First-principles data

At the r2SCAN+rVV10 level, one gold atom on an unsupported, defect-free monolayer of 1T-SnS2 (remark: this method missed its lab check) shows an E_b at the lowest-energy site, relative to the free atom (positive = bound) of 1.89 eV, a saddle-point energy for permeation relative to the free atom of 0.48 eV, a relative energy of the deepest site (zero: Au atom in its bulk) of 1.93 eV and a ΔE_TS for passing through the sheet (ref. bulk Au) of 4.29 eV.